First-principles data

crystal; system; functional; remark; result
interstitial H near the interface of SiO2 on relaxed Si0.25Ge0.75(001); depth 8.6 Å in Si0.25Ge0.75 from interface 1, 1 Ge + 1 Si neighbours for q = +1, 1 Si for q = -1; r²SCAN; "one site in one model; the same calculation in HSE06 missed its lab check"; effective correlation energy U (charge 0) -0.44 eV
O interstitial defect near the Al2O3–GaN(0001) interface; 2.2 Å into the GaN from interface 1, the Ga face, (0001), of GaN against Al2O3, bonded to 4 Ga at charge +2, bonded to 3 Ga at charge -2; r²SCAN; "one site in one model; not converged with the cell's size; the same calculation in HSE06 missed its lab check"; effective correlation energy U (charge -1) -1.17 eV
interstitial oxygen near the interface between amorphous HfO2 and the underlying amorphous InGaZnO4; charge-dependent bonding (+2: 2 Hf + 1 O, -2: 3 Hf), 5.5 Å within a-HfO2 from interface 2; r²SCAN; "one site in one model; the defect moves or rebonds away from this site; its depth differs with its charge; the same calculation in HSE06 missed its lab check"; "effective correlation energy U (charge +1) -0.17 eV; effective correlation energy U (charge 0) 1.09 eV"
N on O's site near the interface of amorphous HfO2 on amorphous InGaZn4O7; 0.7 Å into the amorphous HfO2 from interface 2, at a site bonded to 3 Hf; HSE06; "one site in one model; includes a wider rearrangement of the stack; not converged with the cell's size; its depth differs with its charge; this method missed its lab check"; effective correlation energy U (charge +2) -0.14 eV
oxygen vacancy near the interface of silicon (001) with HfSiO4; 5.6 Å inside amorphous HfSiO4 from interface 1 between HfSiO4 and the upper (001) surface of Si, site with 1 Hf + 1 Si coordination; TASK; "one site in one model; not converged with the cell's size; a lower structure may be missing; the same calculation in HSE06 missed its lab check"; effective correlation energy U (charge +1) -0.40 eV
interstitial H near the interface of pseudomorphic Al0.5Ga0.5N on GaN(0001); 0.1 Å into the Al0.5Ga0.5N from interface 2, the N face, (000-1), of GaN against Al0.5Ga0.5N, bonded to 1 Ga + 1 N at charge +1, bonded to 2 Al + 1 Ga at charge -1; r²SCAN; "one site in one model; the same calculation in HSE06 missed its lab check"; effective correlation energy U (charge 0) -1.66 eV
C on Si's site near the interface of nitrided SiO2 on the polar faces of 4H-SiC; defect 1.9 Å deep in amorphous SiO2 from interface no. 2, nitridated SiO2 on the C face of (000-1) 4H-SiC, at a site bound to 4 O; TASK; "one site in one model; the same calculation in HSE06 missed its lab check"; effective correlation energy U (charge +1) 0.35 eV
interstitial H near the Al2O3–InP(001) interface (In-terminated InP); 4.4 Å into the amorphous Al2O3 from interface 1, the upper cation-terminated (001) face of InP against Al2O3, bonded to 1 O at charge +1, bonded to 2 Al at charge -1; HSE06; "one site in one model; its depth differs with its charge; this method missed its lab check"; effective correlation energy U (charge 0) -3.83 eV
near-interface Zn_Hf in an a-HfO2/a-InGa3Zn2O8 stack; within a-InGa3Zn2O8, 0.1 Å beyond interface 1, first shell of 6 O; HISS; "one site in one model; includes a wider rearrangement of the stack; involves a charge at which the stack's own anions bond to each other; not converged with the cell's size; the same calculation in HSE06 missed its lab check"; "effective correlation energy U (charge +1) 1.60 eV; effective correlation energy U (charge 0) -0.11 eV"
an O vacancy near the interface of amorphous La2O3 on amorphous SiO2; 6.0 Å into the amorphous SiO2 from interface 1, at a site bonded to 2 Si; HSE06; "one site in one model; this method missed its lab check"; "effective correlation energy U (charge +1) -0.73 eV; effective correlation energy U (charge 0) 6.35 eV; effective correlation energy U (charge -1) -1.97 eV"
Fe interstitial near the SiO2/Si(001) interface (model 2); 1.5 Å into Si, measured from interface 1, 4 O bonds (q = +2), 6 Si bonds (q = -2); TASK; "one site in one model; includes a wider rearrangement of the stack; the defect moves or rebonds away from this site; a charge may be bound only by the small cell"; effective correlation energy U (charge 0) 1.35 eV
interstitial Ga near the interface of amorphous SiO2 on amorphous InGaZnO4 (model 2); 0.5 Å into the amorphous InGaZnO4 from interface 2, bonded to 5 O at charge +3, bonded to 1 In + 3 O at charge +1; HISS; "one site in one model; includes a wider rearrangement of the stack; the defect moves or rebonds away from this site; not converged with the cell's size; its depth differs with its charge; the same calculation in HSE06 missed its lab check"; effective correlation energy U (charge +2) -2.25 eV
W on Hf's site near the interface of amorphous HfO2 on monolayer WSe2; 2.7 Å into the amorphous HfO2 from interface 1, at a site bonded to 7 O; r2SCAN+rVV10; "one site in one model; includes a wider rearrangement of the stack; not converged with the cell's size; the same calculation in HSE06 missed its lab check"; effective correlation energy U (charge 0) 0.62 eV
an N vacancy near the interface of Al2O3 on Al0.25Ga0.75N(0001); 3.5 Å into the Al0.25Ga0.75N from interface 2, the N face, (000-1), of Al0.25Ga0.75N against Al2O3, at a site bonded to 4 Ga; HSE06; "one site in one model; this method missed its lab check"; "effective correlation energy U (charge +1) 2.45 eV; effective correlation energy U (charge 0) -0.04 eV"
V_Al near the Si3N4/Al0.25Ga0.75N interface on the polar faces of Al0.25Ga0.75N; at 3.2 Å into Al0.25Ga0.75N off interface 1, the Al0.25Ga0.75N (0001) metal-polar face bordering Si3N4, with bonds to 4 N; HISS; "one site in one model; the defect moves or rebonds away from this site; the same calculation in HSE06 missed its lab check"; effective correlation energy U (charge -1) 0.49 eV
an O vacancy near the interface of Al2O3 on In0.5Ga0.5As(110); 2.5 Å into the amorphous Al2O3 from interface 2, the lower (110) face of In0.5Ga0.5As against Al2O3, at a site bonded to 3 Al; HISS; "one site in one model; includes a wider rearrangement of the stack; not converged with the cell's size; a lower structure may be missing; the same calculation in HSE06 missed its lab check"; effective correlation energy U (charge +1) -1.48 eV
interstitial carbon near the 4H-SiC(0001)/Al2O3 interface; 3.1 Å past interface 1 into amorphous Al2O3 on the 4H-SiC(0001) Si face, bonds to 1 Al and 2 O when charged +2, to 4 Al when charged -4; r²SCAN; "one site in one model; includes a wider rearrangement of the stack; the defect moves or rebonds away from this site; not converged with the cell's size; its depth differs with its charge; the same calculation in HSE06 missed its lab check"; effective correlation energy U (charge -3) 1.13 eV
interstitial H near the interface of Si3N4 on Si(111); 0.6 Å into the amorphous Si3N4 from interface 1, bonded to 1 N at charge +1, bonded to 1 Si at charge -1; HSE06; "one site in one model; its rebonding leaves an atom further out short of a bond; this method missed its lab check"; effective correlation energy U (charge 0) -1.00 eV
near-interface H interstitial in Al2O3/Si(001); 0.8 Å deep in a-Al2O3 beyond interface no. 2 (lower Si(001) face), attached to 1 O at charge state +1, to 1 Si at charge state -1; HSE06; "one site in one model; the defect moves or rebonds away from this site; its depth differs with its charge; this method missed its lab check"; effective correlation energy U (charge 0) -2.13 eV
O vacancy near the interface of Hf0.5Zr0.5O2/SiO2 on Si(001); 0.6 Å into the amorphous SiO2 from interface 2, the first interface of SiO2 with Hf0.5Zr0.5O2, at a site bonded to 2 Si; HISS; "one site in one model; the carrier is trapped on other atoms nearby; not converged with the cell's size; the same calculation in HSE06 missed its lab check"; effective correlation energy U (charge +1) -2.96 eV
N interstitial near the SiO2/Si3N4 interface; on the a-Si3N4 side, 5.9 Å from interface 1, bonds to Si: 3 at charge +1, 3 at charge -1; HSE06; "one site in one model; the defect moves or rebonds away from this site; this method missed its lab check"; effective correlation energy U (charge 0) 0.76 eV
near-interface H interstitial in HfO2/Ge(001); 0.2 Å into the Ge from interface 1, the upper (001) face of Ge against HfO2, bonded to 1 O at charge +1, bonded to 1 O at charge -1; r²SCAN; "one site in one model; includes a wider rearrangement of the stack; its rebonding leaves an atom further out short of a bond; the H stays a proton, with its electrons on the stack's own atoms; the same calculation in HSE06 missed its lab check"; effective correlation energy U (charge 0) -3.63 eV
S-on-O substitution near the interface between an amorphous HfO2 overlayer and a WS2 monolayer; within a-HfO2, 1.3 Å beyond interface 1, first shell of 3 Hf; HISS; "one site in one model; includes a wider rearrangement of the stack; the same calculation in HSE06 missed its lab check"; effective correlation energy U (charge +1) -0.94 eV
Ga-vacancy defect near the interface of a pseudomorphically strained Al0.25Ga0.75N epilayer on GaN(0001); 4.2 Å inside GaN from its N-polar (000-1) interface with Al0.25Ga0.75N (interface 2), bonded to 4 N; r²SCAN; "one site in one model; the defect moves or rebonds away from this site; a broken-symmetry spin state; the same calculation in HSE06 missed its lab check"; effective correlation energy U (charge +1) 0.11 eV